{"compound": "cubic NiAsP", "space_group": "P213", "method": "r2SCAN", "principal component of the electric field gradient at the nickel site [×10²¹ V/m²]": -2.80, "EFG asymmetry (Ni)": 0.00, "magnitude of the Ni quadrupole coupling constant [MHz]": 11.0, "max. NQR freq. (Ni) [MHz]": 5.48, "principal component of the electric field gradient at the arsenic site [×10²¹ V/m²]": 5.34, "EFG asymmetry (As)": 0.00}
{"compound": "orthorhombic MnCuCs2S4", "space_group": "Fddd", "method": "r²SCAN+rVV10", "principal component of the electric field gradient at the sulfur site [×10²¹ V/m²]": -6.86, "EFG asymmetry (S)": 0.89, "magnitude of the S quadrupole coupling constant [MHz]": 11.5, "max. NQR freq. (S) [MHz]": 6.47}
{"compound": "C13H8ClNO3", "space_group": "P-1", "method": "r²SCAN+rVV10", "principal component of the electric field gradient at the nitrogen site [×10²¹ V/m²]": -1.90, "EFG asymmetry (N)": 0.22, "magnitude of the N quadrupole coupling constant [MHz]": 0.939, "max. NQR freq. (N) [MHz]": 0.756, "principal component of the electric field gradient at the chlorine site [×10²¹ V/m²]": 35.9, "EFG asymmetry (Cl)": 0.10}
{"compound": "monoclinic SnRbCsSe3", "space_group": "C2/m", "method": "r²SCAN+rVV10", "principal component of the electric field gradient at the cesium site [×10²¹ V/m²]": 5.69, "EFG asymmetry (Cs)": 0.10, "magnitude of the Cs quadrupole coupling constant [MHz]": 0.472, "max. NQR freq. (Cs) [MHz]": 0.101, "principal component of the electric field gradient at the rubidium site [×10²¹ V/m²]": 1.58, "EFG asymmetry (Rb)": 0.87}
{"compound": "orthorhombic ZnIrTi", "space_group": "Cmcm", "method": "r2SCAN", "principal component of the electric field gradient at the titanium site [×10²¹ V/m²]": 2.99, "EFG asymmetry (Ti)": 0.55, "magnitude of the Ti quadrupole coupling constant [MHz]": 17.8, "max. NQR freq. (Ti) [MHz]": 3.70, "principal component of the electric field gradient at the zinc site [×10²¹ V/m²]": 10.3, "EFG asymmetry (Zn)": 0.15}
{"compound": "trigonal CsCm(SeO4)2", "space_group": "P-3", "method": "r2SCAN", "principal component of the electric field gradient at the cesium site [×10²¹ V/m²]": 6.05, "EFG asymmetry (Cs)": 0.00, "magnitude of the Cs quadrupole coupling constant [MHz]": 0.502, "max. NQR freq. (Cs) [MHz]": 0.108, "principal component of the electric field gradient at the selenium site [×10²¹ V/m²]": -6.17, "EFG asymmetry (Se)": 0.00}
{"compound": "monoclinic Hf2CrLi2S6", "space_group": "C2/m", "method": "r2SCAN", "principal component of the electric field gradient at the lithium site [×10²¹ V/m²]": 0.01, "EFG asymmetry (Li)": 0.02, "magnitude of the Li quadrupole coupling constant [MHz]": 0.0099, "max. NQR freq. (Li) [MHz]": 0.005, "principal component of the electric field gradient at the chromium site [×10²¹ V/m²]": 6.19, "EFG asymmetry (Cr)": 0.31}
{"compound": "C12H11NO3S2", "space_group": "P21", "method": "r²SCAN+rVV10", "principal component of the electric field gradient at the nitrogen site [×10²¹ V/m²]": -11.4, "EFG asymmetry (N)": 0.94, "magnitude of the N quadrupole coupling constant [MHz]": 5.62, "max. NQR freq. (N) [MHz]": 5.53}
{"compound": "tetragonal Ga2IrSc5", "space_group": "I4/mcm", "method": "r2SCAN", "principal component of the electric field gradient at the gallium site [×10²¹ V/m²]": -3.70, "EFG asymmetry (Ga)": 0.25, "magnitude of the Ga quadrupole coupling constant [MHz]": 15.3, "max. NQR freq. (Ga) [MHz]": 7.73}
{"compound": "monoclinic MgNa2SiO4", "space_group": "Pc", "method": "r2SCAN", "principal component of the electric field gradient at the magnesium site [×10²¹ V/m²]": 0.33, "EFG asymmetry (Mg)": 0.33, "magnitude of the Mg quadrupole coupling constant [MHz]": 1.58, "max. NQR freq. (Mg) [MHz]": 0.464, "principal component of the electric field gradient at the silicon site [×10²¹ V/m²]": -0.184, "EFG asymmetry (Si)": 0.93}
{"compound": "GdBiCu2O2S2", "space_group": "P4mm", "method": "r2SCAN", "principal component of the electric field gradient at the oxygen site [×10²¹ V/m²]": -4.54, "EFG asymmetry (O)": 0.62, "magnitude of the O quadrupole coupling constant [MHz]": 2.81, "max. NQR freq. (O) [MHz]": 0.791}
{"compound": "minyulite (KAl2(PO4)2(OH)·4H2O)", "method": "r²SCAN+rVV10", "principal component of the electric field gradient at the potassium site [×10²¹ V/m²]": -2.96, "EFG asymmetry (K)": 0.88, "magnitude of the K quadrupole coupling constant [MHz]": 4.31, "max. NQR freq. (K) [MHz]": 2.42, "principal component of the electric field gradient at the aluminum site [×10²¹ V/m²]": -1.32, "EFG asymmetry (Al)": 0.40}
{"compound": "Hg(AsF6)Br", "space_group": "P1", "method": "r²SCAN+rVV10", "principal component of the electric field gradient at the arsenic site [×10²¹ V/m²]": -1.84, "EFG asymmetry (As)": 0.38, "magnitude of the As quadrupole coupling constant [MHz]": 13.9, "max. NQR freq. (As) [MHz]": 7.10, "principal component of the electric field gradient at the bromine site [×10²¹ V/m²]": 50.4, "EFG asymmetry (Br)": 0.84}
{"compound": "triclinic H6OF4", "space_group": "P-1", "method": "r²SCAN+rVV10", "principal component of the electric field gradient at the oxygen site [×10²¹ V/m²]": -13.7, "EFG asymmetry (O)": 0.11, "magnitude of the O quadrupole coupling constant [MHz]": 8.46, "max. NQR freq. (O) [MHz]": 2.53}
{"compound": "CaLa4Te5", "space_group": "I4/m", "method": "r²SCAN+rVV10", "principal component of the electric field gradient at the calcium site [×10²¹ V/m²]": 0.55, "EFG asymmetry (Ca)": 0.00, "magnitude of the Ca quadrupole coupling constant [MHz]": 0.539, "max. NQR freq. (Ca) [MHz]": 0.115, "principal component of the electric field gradient at the lanthanum site [×10²¹ V/m²]": -0.54, "EFG asymmetry (La)": 0.87}
{"compound": "tetragonal NbHf2Te2", "space_group": "I4/mmm", "method": "r²SCAN+rVV10", "principal component of the electric field gradient at the hafnium site [×10²¹ V/m²]": 4.69, "EFG asymmetry (Hf)": 0.00, "magnitude of the Hf quadrupole coupling constant [MHz]": 382, "max. NQR freq. (Hf) [MHz]": 81.9, "principal component of the electric field gradient at the niobium site [×10²¹ V/m²]": 9.96, "EFG asymmetry (Nb)": 0.00}